Calculated properties

At the PBEsol + Kubo-Greenwood level, randomly placed W atoms on Ir sites in Ir (space group Fm-3m) (5.8 per 100 lattice sites, atoms at rest, averaged over directions) (remark: spin-orbit coupling, which is left out, would probably raise it) shows a residual resistivity ρ$_0$ of 12.3 μΩ cm and a specific residual resistivity of the defects ρ$_0$/c of 2.1 μΩ cm per % of sites.
At the rev-vdW-DF2 level, Mo(CO)6* → Mo(CO)5* + CO* on tetragonal MoSi2(112) (Si-terminated) with 6.1 Cl/nm² preadsorbed (A = 1.65 nm²) (remark: the surface itself rearranges; the search may have missed a lower arrangement of the layer; may include a further rebuilding of the surface) shows a Mo-C bond length in the transition state (breaking bond) of 3.10 Å, a magnitude of the imaginary frequency at the transition state in the rigid-slab approximation of 86 cm⁻¹, a net Bader charge on the adsorbate in the activated complex of -0.01 e and a ZPE correction to the forward barrier of -0.05 eV.
At the rev-vdW-DF2//r2SCAN+rVV10 level, a neutral S atom on Ge's site in adsorbate-free Ge(001)-(2×1) strained biaxially by −3.0% in the surface plane (A = 1.20 nm² per surface cell) (remark: r2SCAN+rVV10 missed its lab check) shows a surface-layer segregation energy, referenced to the ninth layer, negative if favourable of -2.61 eV, an E(layer 2) − E(layer 9) of -1.58 eV, an energy of the atom in the third layer under a dimer row relative to the ninth layer of -1.27 eV, an E$_{seg}$(9→4), inter-row site, negative = favourable of -0.55 eV and an E$_{seg}$, 9th → 6th layer (negative if favorable) of -0.14 eV.
At the DFT (r2SCAN) level, an O atom (bonded to 3 Ga; 3.28 Å from the defect) at an O vacancy (charge +2; the missing O was bonded to 4 Ga; nearest metals Ga at 2.1 Å, Ga at 2.2 Å, Ga at 2.3 Å, Ga at 2.5 Å and Ga at 3.4 Å) in Ga$_2$O$_3$ with an amorphous structure (remark: such values missed their lab check; a learned potential made the glass; the sign means little, as η is near 1) shows a ¹⁷O quadrupolar coupling constant C_Q of 5.36 MHz and a quadrupole asymmetry parameter η of 0.96.
According to r2SCAN with half a core hole, an O atom (neighbours Ga at 1.86 Å (which has 5 O), Ga at 1.86 Å (3 O), Ga at 2.16 Å (5 O); 3.13 Å from the defect) at an O vacancy (charge 0; the missing O was bonded to 1 In and 2 Ga; nearest metals Ga at 1.4 Å, Ga at 1.5 Å, In at 2.3 Å, In at 3.3 Å and In at 3.7 Å) in a-InGaZnO$_4$ cooled at a rate of 270 × 10¹² K/s (1 eV broadening applied, energy calibrant: measured ZnO peak) (remark: such values missed their lab check; a learned potential made the glass; includes a lasting rearrangement of the glass) has an O K-edge onset energy (σ = 0.25 Mb) of 531.86 eV, a center of mass of the O K-edge XAS spectrum between 528 and 548 eV of 538.89 eV, an O K-edge XANES peak energy (peak 1 of 2) of 535.0 eV and an O K-edge photoabsorption peak location (no. 2 of 2) of 539.6 eV.
At the LAK on r2SCAN geometries level, an O atom (bonded to 2 In and 1 Zn at 2.06 to 2.20 Å) in amorphous mixed oxide of indium, gallium and zinc in the atomic proportions 4:1:1 (quenched structure 7, no defects) (remark: such values missed their lab check; a learned potential made the glass) shows a ¹⁷O quadrupolar coupling constant C_Q of -2.99 MHz.
According to DFT (PBEsol), H diffusion along the (21-31) twin boundary in hcp Ru (remark: the same calculation in r2SCAN missed its lab check) has a H_i migration barrier, [$\bar{1}$2$\bar{1}$$\bar{3}$] direction of 0.13 eV and a migration barrier of the interstitial H (in the plane, perpendicular to [-12-1-3]) of 0.72 eV.
At the RPBE//r2SCAN+rVV10 level, the etch step (*O)SiF3 + HF(g) + NH3(g) → *OH + NH3(g) + SiF4(g) (HF breaking the last Si-O back bond, with NH3 as the proton's relay; once the site has reacted with 2 HF) on amorphous SiO2 with 4.1 F per nm² (at the Si that starts bonded to F at 1.56, F at 1.57, F at 1.57 and O at 1.60 Å, whose 1.60 Å bond breaks, 1.45 nm² cell) (remark: r2SCAN+rVV10 missed its lab check on barriers; a barrierless path may exist; a higher saddle may lie on the way; a proton is already shared or passed in the adsorbed state; one patch of a glass that a learned potential made; one site of one small amorphous model; the saddle covers only a later part of the step; the surface is metastable, as it has a lower form) shows an activation barrier relative to the adsorbed reactants of 1.09 eV and a maximum energy increase from any state to any later state along the reaction path, counting desorption of 1.09 eV.
At the DFT (r2SCAN) level, substitutional bismuth (BiCu) in Cu (space group No. 225) (remark: not checked against measurements) shows a solution energy of Bi relative to bulk Bi of 1.94 eV.
According to hybrid DFT (HSE06), an iridium substitutional on titanium (IrTi) in antiferrodistortive O$_3$SrTi (charge 0, spin 1/2, about C1 symmetry, nucleus: Sr with 12 O at 2.65 to 2.87 Å, 3.38 Å from the atom with the most spin) (remark: some of the distortion may be the host's own) has a spin density integrated over the atom's Voronoi cell of 0.000 electrons.
According to HSE06 on r2SCAN+rVV10 geometries, polar orthorhombic (Pca21) ZrO2 with S on 3.12% of the anion sites (stress-free, Zr32O62S2 cell, lowest unconstrained path found for polarization reversal in 32 formula units) (remark: not checked against measurements) has a ferroelectric switching energy barrier of 34.9 meV per formula unit.
According to PBEsol on r2SCAN geometries, magnesium interstitial in amorphous ZrSiO$_4$ (q = +2, E$_F$ = E$_g$/2 above the VBM, average of the lowest-energy sites of all cells) (remark: not checked against measurements; a learned potential made the glass) has a solution energy relative to bulk Mg of -3.49 eV and an E$_{sol}$ vs. isolated Mg atom of -5.20 eV.
According to rev-vdW-DF2, an ordered monolayer of the phosphonic acid C10H6F17O3P (R-PO(OH)2 → RPO3H* + H*, R = 1H,1H,2H,2H-perfluorodecyl, H* on a surface anion) on unpassivated (110) face of rutile-structured GeO$_2$ (Γ = 3.74 molecules nm⁻², 2/cell) (remark: this kind of calculation missed its lab check; sensitive to the slab's thickness; a proton has passed between the heads, so the equation gives their average form) has a molecular layer thickness, taken as the vertical distance from the uncoated surface's top atom to the layer's top atom, H not counted of 14.6 Å.
According to harmonic transition-state theory on rev-vdW-DF2, the reaction HCl* → Cl* + H* on Ni-terminated δ-Ni2Si(100) (axes b < a < c) precovered with 3.8 SiCl per nm² (1.05 nm² cell) (remark: this method missed its lab check on clean surfaces' barriers; any barrier to entering the layer is left out) has a log10 of the reactive uptake coefficient at 300 °C, excluding site blocking by the layer of 0.0.
At the binary-encounter-Bethe (BEB) theory on G0W0 levels//ωB97X-D3(BJ) level, gaseous In(SH)3 (name: tris(sulfanyl)indium) (remark: not checked against measurements) shows a total cross section for ionization by electron impact at 10 eV of 0.0314 Å², a total cross section for ionization by electron impact at 12 eV of 1.30 Å², a total cross section for ionization by electron impact at 15 eV of 3.83 Å², a total cross section for ionization by electron impact at 20 eV of 7.91 Å², a total cross section for ionization by electron impact at 30 eV of 12.9 Å² and a total cross section for ionization by electron impact at 50 eV of 16.3 Å².
According to ωB97M-V//ωB97X-D3(BJ), the reactant complex of the gas-phase ligand exchange Pt(CH3)2(cod) + AlI3 → Pt(CH3)(cod)I + Al(CH3)I2 (singlet; cod: 1,5-cyclooctadiene) (remark: not checked against measurements) has a H − H(separated reactants) at 298 K of -94.4 kJ/mol.